We ran harmonic transition-state theory on RPBE//rev-vdW-DF2 on the reaction cyclo[C(CH2CH3)CH2CH2CH2CH]* → cyclo[C(CH2CH3)CH2CH2CHCH]* + H* on Co(0001) (remark: the reactant is unbound in this method, so this means little) and found that its log10 kf(200 °C) in s⁻¹ is 9.9, its log10 kf(300 °C) in s⁻¹ is 10.5 and its log10 kf(400 °C) in s⁻¹ is 10.9. When the breaking of the Si-Sn bond in a cluster model of SiGeSn, SiH3-SnH3, on reaction with OH⁻ in the aqueous phase (3 extra explicit H2O, [etchant] = 1 M, associative pathway) is calculated with LC-ωPBE-D3(BJ)/SMD//B3LYP-D4 (remark: this method missed its lab check), the Gibbs free energy barrier at 25 °C (largest rise from the reactants or any preceding minimum) is 58.7 kJ/mol and the log10 of the pseudo-first-order Eyring rate constant per bond in s⁻¹ at 25 °C and 1 mol/L etchant is 2.5. When SiH3 on clean W(110) (undissociated, 0.88 molecules/nm²) is calculated with vdW-DF2 (remark: the same calculation in r2SCAN+rVV10 missed its lab check; partly dissociated, with a bond stretched by over 18%), the adsorbate binding energy Eb (more negative = stronger binding) is -2.94 eV. When a Zn atom (neighbours O at 1.94, 1.97 and 2.04 Å; H at 1.69 Å; nearest metal Zn at 2.92 Å; 1.69 Å from the defect) at interstitial H (charge -1; as H on metal; nearest metals Zn at 1.7 Å, Zn at 1.7 Å, Ga at 2.6 Å, Zn at 2.7 Å and Ga at 3.0 Å) in amorphous indium gallium zinc oxide with an atomic ratio of In:Ga:Zn = 1:3:6 is calculated with r²SCAN (remark: such values missed their lab check; a learned potential made the glass; usually not the lowest form at this charge), the ⁶⁷Zn NQCC (C_Q) is -18.1 MHz and the quadrupolar asymmetry is 0.41. When an I atom (in I3Ti; bonded to Ti, and to 3 Ru of the surface; one of 3 alike) of reacted TiI4 (split into I3Ti (on Ru) and I (on Ru)) on clean Ru(0001) (coverage = 0.99/nm2) is calculated with RPBE ΔSCF on r2SCAN+rVV10 geometries (remark: not checked against measurements; other products may be lower), the core-level I 3d5/2 binding-energy shift (relative to I bonded to Ti in gaseous titanium tetraiodide, after adding the adsorbate-free surface's work function) is -0.88 eV. When the (111) intrinsic stacking fault in aluminum antimonide (F-43m, No. 216) (2% biaxial tensile strain in the plane) is calculated with LDA on r2SCAN geometries (remark: not checked against measurements), the planar fault energy is 34.7 mJ/m². When gaseous GeCl(OH)⁻ (doublet, anion of: chloro(hydroxo)germanium) is calculated with ωB97X-D3(BJ), the stockholder (Hirshfeld) charge on Ge is -0.24 e, the stockholder (Hirshfeld) charge on Cl is -0.43 e, the hydroxo ligand Hirshfeld charge q(OH) is -0.33 e, the Hirshfeld Nα − Nβ for the Ge atom is 0.86, the Hirshfeld Nα − Nβ for the Cl atom is 0.06 and the Hirshfeld spin on the coordinated OH group is 0.08. When an In atom (neighbours O at 2.05, 2.08, 2.16, 2.17 and 2.28 Å; nearest metal Zn at 3.07 Å; 2.37 Å from the defect) at interstitial H (charge +1; as a hydroxyl; nearest metals In at 2.4 Å, In at 2.7 Å, In at 2.8 Å, In at 2.9 Å and In at 3.3 Å) in amorphous ternary oxide containing indium and zinc in a mole ratio of 2 to 1 is calculated with HSE06 ΔSCF on r2SCAN geometries (remark: not checked against measurements; a learned potential made the glass; without the cell's charged background, about 0.2 eV higher per unit of positive charge), the core-electron binding energy shift ΔCEBE of In 3d from the In mean in the defect-free film is 0.22 eV. When F⁻-mediated splitting of Ge(GeH3)2(OH)-SiH3 (SiGe model cluster) at its Ge–Si bond under aqueous conditions (direct reaction in 1 M etchant without forming an adduct, 3 extra explicit solvent waters) is calculated with r2SCAN-D4/SMD//B3LYP-D4 (remark: this method missed its lab check; the change with temperature is unreliable; ωB97M-V's barriers for Ge and SiGe are far above those from measured etch rates), the log10 of the pseudo-first-order Eyring rate constant per bond in s⁻¹ at 80 °C and 1 mol/L etchant is -8.9. When a freestanding (010)-oriented HfO2 thin film 4 cation layers thick, cut from the ferroelectric orthorhombic Pca2_1 phase (polar axis [001], no adsorbates) is calculated with r2SCAN+rVV10 (remark: not checked against measurements; it may have no barrier to the lower form; only metastable), the bond length averaged over cation layer 1 as counted from each of the two surfaces is 2.075 angstrom and the bond length averaged over cation layer 2 as counted from each of the two surfaces is 2.131 angstrom. We ran HSE06-D3//r2SCAN+rVV10 on SiH2Cl2 on clean monoclinic ZrO2(-111) (coverage 0.75 per nm², reacted: split into SiH2Cl (on O and Zr) and Cl (on Zr), 1 Si-Cl bond opened) (remark: not checked against measurements; other products may be lower) and found that its reaction energy for chemisorption from the gas, with reaction at the surface (negative = exothermic) is -2.88 eV. When wurtzite Al0.75Sc0.25N with 8.33% of the anions replaced by P (fully relaxed, one Al36Sc12P4N44 SQS, lowest unconstrained polarization switching pathway found for 48 f.u.) is calculated with r2SCAN+rVV10, the cell volume per cation at the saddle point is 23.88 Å3, the c/a at the transition state is 1.528 and the theoretical electronic band gap (at the transition state) is 2.1 eV. When N on Ge's site next to Sb on Ge's site in diamond-cubic Ge (Fd-3m) (at the measured lattice, charge 0, C3v symmetry, atom: the defect's N, with 3 Ge as neighbours) is calculated with r²SCAN, the largest eigenvalue of the on-site force-constant matrix (all other atoms held fixed) is 15.2 eV/Å², the intermediate principal value of the onsite force-constant tensor Φii (all other atoms clamped) is 15.2 eV/Å² and the on-site force constant along the softest direction (all other atoms fixed) is 2.55 eV/Å². We ran ωB97M-V/C-PCM//B3LYP-D4 on the aqueous cleavage of the Si-Si bond of SiH(SiH3)(OH)-SiH3 (a cluster model of silicon) by H3PO4 (3 further explicit waters, etchant at 1 mol/L, an alternative to the lowest path found, direct path with no adduct) (remark: this method missed its lab check) and found that its Gibbs free energy barrier at 25 °C (largest rise from the reactants or any preceding minimum) is 113.5 kJ/mol. When an ordered monolayer of the phosphonic acid C4H11O3P (R-PO(OH)2 → RPO3H* + ½ H2, R = butyl) on clean Ag(111) is calculated with optB88-vdW on rev-vdW-DF2 geometries (remark: this kind of calculation missed its lab check), the surface density that minimises the energy per adsorbed molecule (3.47, 3.97 and 4.63 compared) is 3.97 molecules/nm². We ran r2SCAN on HSE06 geometries on C on the Si site paired with a vacancy on the Si sublattice in zinc-blende SiGe (an ordered alloy, charge -1, spin 1/2, about Cs symmetry, nucleus: Si with 4 Ge at 2.39 to 2.50 Å, 4.29 Å from the atom with the most spin, mean of 2 alike) (remark: the ground state is unsure; may be spin-contaminated; rough, as it's sensitive to the k-mesh; the isotropic part lacks core polarization) and found that its isotropic ²⁹Si hyperfine parameter A_iso is 5.66 MHz and its ²⁹Si anisotropic hyperfine parameter b (with A∥ = a + 2b) is 1.43 MHz.